DFT results

Formula  Case  Theory  Remark  Result
α-cristobalite SiO2(101) slab with 4.9 Si-H terminations per nm² of surface  reaction Si-H* + SiMe3(NMe2) → Si-NMe2* + SiHMe3 (SiMe3(NMe2) = (dimethylamino)trimethylsilane), 1.63 nm² cell  ωB97M-V//r2SCAN+rVV10 with a CCSD(T) cluster correction  not checked against measurements  reaction energy (from the separated reactants to the adsorbed products) -0.69 eV; reaction energy (from the separated reactants to the separated products) -0.32 eV; desorption energy of the gaseous product 0.37 eV
*CH3C(CH)CH3 → *CH3C(C)CH3 + *H over Mo(110)  -  rev-vdW-DF2  not checked against measurements  reaction energy (each species adsorbed separately) -0.44 eV
dissociation of adsorbed CH3CHCH2 into adsorbed CH3CCH2 and H on the N/Ti-terminated TiN(100) surface  -  optB88-vdW//rev-vdW-DF2  not checked against measurements  reaction energy (each species adsorbed separately) 0.96 eV
pristine Cu(111)  reaction HfCp(OMe)3 → Hf(C5H5)(OMe)2* + OMe* (HfCp(OMe)3 = (cyclopentadienyl)trimethoxohafnium), 0.88 nm² cell  r2SCAN+rVV10  not checked against measurements  reaction energy (from the separated reactants to the adsorbed products, with the surface annealed) -1.08 eV
scission of surface-bound CCC(C)CCHCO into surface-bound CHCC(C)CC and CO on Ru(10-11)  -  r2SCAN+rVV10//rev-vdW-DF2  not checked against measurements  reaction energy (each species adsorbed separately) -0.66 eV
*NHN → *NH + *N over Rh(111)  -  optB88-vdW//rev-vdW-DF2  not checked against measurements  reaction energy (each species adsorbed separately) -1.40 eV
bare W(110)  etch step XeF2(g) → F (on 1 W) + XeF (on 3 W) (XeF2 breaking its Xe-F bond), 1.13 nm² cell  rev-vdW-DF2//r2SCAN+rVV10  not checked against measurements  reaction energy (from the separated reactants to the product) -3.22 eV
Si(111) capped by a monolayer of H, one on each topmost Si  etch step (*Si)2Si(OH)2 + H2O(g) + H2O(g) → (*Si)Si(OH)3 + *SiH + H2O(g) (H2O breaking the Si-Si back bond, with a second H2O as the proton's relay; once the site has reacted with 1 H2O), 1.15 nm² cell  HSE06-D3(BJ)//r2SCAN+rVV10  not checked against measurements; other bonds change too  reaction energy (from the separated reactants to the separated products) -0.59 eV; reaction energy (from the separated reactants to the adsorbed products, before desorption) -0.87 eV; desorption energy of the gaseous product 0.28 eV
hydroxylated alpha-Al2O3 (0001) surface with 15.3 bridging OH groups per square nanometre  reaction O-H* + O-Si(OEt)3* → (O)2Si(OEt)2* + EtOH (later ligand exchange; following O-H* + Si(OEt)4 → O-Si(OEt)3* + EtOH; the grafted Si is bonded to one O of the surface), 1.37 nm² cell  r2SCAN+rVV10  not checked against measurements  reaction energy (to the separated products) 1.10 eV; reaction energy (to the separated products, at the best site found) 1.04 eV; reaction energy (to the adsorbed products, before desorption) 0.37 eV; desorption energy of the gaseous product 0.73 eV
pristine Ir(111) surface  reaction MoOCl4 → MoOCl3* + Cl* (dissociative adsorption), 1.02 nm² cell  r2SCAN+rVV10  not checked against measurements  reaction energy (from the separated reactants to the product) -3.83 eV
elementary step CHCHC* → CHC* + CH* on Al-terminated γ-phase TiAl(110)  -  r2SCAN+rVV10//rev-vdW-DF2  not checked against measurements; the slab's lower magnetic state isn't used  reaction energy (each species adsorbed separately) -0.55 eV
the reaction MoHCp2* → MoH(Cp)* + (Cp)* on Si-terminated hexagonal MoSi2(10-11)  -  r2SCAN+rVV10//rev-vdW-DF2  this method puts whole depositions too far uphill; the surface itself rearranges  reaction energy (each species adsorbed separately) -0.64 eV
dissociation of adsorbed CH3N(CH3)CH2CH2NCH3 into adsorbed CH3N(CH3)CH2CHNCH3 and H on the Ni/Si-terminated NiSi(111) surface  -  r2SCAN+rVV10//rev-vdW-DF2  not checked against measurements  reaction energy (each species adsorbed separately) -0.57 eV